Computed values

r2SCAN+rVV10 predicts that the Ba$_{3}$Nb$_{2}$O$_{8}$(0001)/trigonal Pr$_{2}$O$_{3}$(0001) interface has a work of separation of 0.778 J/m², a shortest distance across of 2.43 Å and an interface dipole of -1.98 eV.

DFT (r2SCAN) gives ZrTa$_{3}$Re$_{4}$ [Im-3m] an energy above competing phases of 36 meV/atom and a states at Fermi level of 0.60 per eV per atom.

r2SCAN+rVV10 with HSE06 band edges gives In(001) on top of cubic CuI(100), coincidence cell 4 (remark: this method failed a lab check: a barrier's change between two metals on one substrate) an electron barrier of 1.86 eV and a hole barrier of 0.693 eV.

r2SCAN+rVV10 with HSE06 band edges predicts that BP(110) on a SnO$_{2}$(100) substrate, coincidence cell 3 has a valence offset (film less substrate) of 2.53 eV and a conduction offset (film less substrate) of 1.63 eV.

DFT (r2SCAN) gives an amorphous SiO$_{2}$–HfO$_{2}$ dielectric stack incorporating a layer of Li–Te–O with cation fractions of 50% Li and 50% Te (remark: a learned potential made the glass) a threshold shift of -0.940 V, an added thickness of 2.29 Å and an energy per cation from its crystalline oxide of -0.496 eV.

r2SCAN+rVV10 with HSE06 band edges gives cubic CsPbBr$_{3}$(100) on a PbS(100) substrate a valence offset (film less substrate) of -0.0532 eV and a conduction offset (film less substrate) of 0.526 eV.

DFT (r2SCAN) gives Nb$_{2}$PS [Pmm2] a shear modulus of 122 GPa and a Young's modulus of 302 GPa.

DFT (r2SCAN) predicts that Nb$_{2}$N [P-3m1] (no spin) has a formation energy of -0.92 eV/atom. In experiments on Nb2N (hexagonal, P63/mmc), the formation enthalpy is -255.8 kJ/mol, or -0.8837 eV/atom.

r2SCAN+rVV10 with HSE06 band edges predicts that MoC(11-20) on top of hexagonal GaN(11-20) (remark: this method failed a lab check: a barrier's change between two metals on one substrate) has an electron barrier of 0.311 eV and a hole barrier of 2.89 eV.

r2SCAN+rVV10 gives I41/a CaWO4(001) on I-42m Ag2ZnSnS4(001) a work of separation of 0.512 J/m², a shortest distance across of 2.53 Å and an interface dipole of -0.135 eV.

r2SCAN+rVV10 gives the cubic CuI(110)/InAs(110) interface a work of separation of 0.867 J/m², a shortest distance across of 2.32 Å and an interface dipole of 0.0882 eV.

r2SCAN+rVV10 gives P63/mmc Mg(0001) on P4/mbm V3B2(201) a work of separation of 2.55 J/m², a shortest distance across of 2.26 Å and a contact potential of -0.740 eV.